Computed values

Calculations on neutral loss of NH2 on electron ionization of gaseous Nb(NH2)5 (products: Nb(NH2)4⁺ + NH2 + 2 e⁻) with B2GP-PLYP-D3(BJ)//ωB97X-D3(BJ) (remark: not checked against measurements) yield a thermochemical threshold Eth(0 K) of 8.39 eV.

With PBE0-D3(BJ)//ωB97X-D3(BJ), we obtain for the dissociation of an isolated InHFCl molecule into InFCl and H⁻ upon capture of a free electron (remark: not checked against measurements) a thermochemical threshold Eth(0 K) of 2.16 eV.